Simulation summary

hybrid DFT (HSE06) gives Mo4InAlC2 (P-6m2) (remark: doubtful: it includes the strain energy of another functional's geometry) a heat of formation of -0.10 eV/atom.
DFT (r2SCAN) gives Mg4SnTe4Se (Cm) a heat of formation of -0.90 eV/atom.